Computed values

PBEsol run on O_i at the asymmetric 104° (2 -3 5)/(-1 0 -1) GB in NiSi (MnP type), site ranked 111 of 156 from the most stable by a learned potential, 0.79 solute atoms per nm² (remark: not checked against measurements; may depend on the cell's size) finished: segregation energy from its most stable site in bulk NiSi (negative if bound) = -0.38 eV